Simulation summary

[r²SCAN] amorphous InGaZnO4 (cooled at 3 K/ps), O atom (bonded to 1 In, 1 Ga and 2 Zn; 2.89 Å from the defect) at an O vacancy holding one H (charge -1; as H on metal; the missing O was bonded to 1 Ga and 2 Zn; nearest metals Ga at 1.8 Å, Zn at 2.0 Å, Zn at 2.7 Å, Ga at 3.0 Å and Ga at 3.3 Å) (remark: not checked against measurements; a learned potential made the glass; metals trap two of the electrons, and in HSE06 such forms are almost never as stable as charge +1; includes a lasting rearrangement of the glass; without the cell's charged background, about 0.2 eV higher per unit of positive charge; with the core hole its sign may differ): initial-state oxygen 1s core-electron binding energy minus its mean value in the film without defects = 0.50 eV, initial-state O 1s core-level binding energy shift relative to the same atom in the defect-free structure = 0.04 eV
[r²SCAN] a-InGaZnO (In:Ga:Zn = 2:1:2), O atom (bonded to 2 Ga and 1 Zn; 3.67 Å from the defect) at an O vacancy (charge 0; the missing O was bonded to 1 In, 1 Ga and 1 Zn; nearest metals Ga at 1.6 Å, Zn at 1.6 Å, In at 2.0 Å, In at 3.5 Å and Ga at 3.6 Å) (remark: not checked against measurements; a learned potential made the glass; with the core hole its sign may differ): initial-state oxygen 1s core-electron binding energy minus its mean value in the film without defects = 0.12 eV, initial-state O 1s core-level binding energy shift relative to the same atom in the defect-free structure = -0.05 eV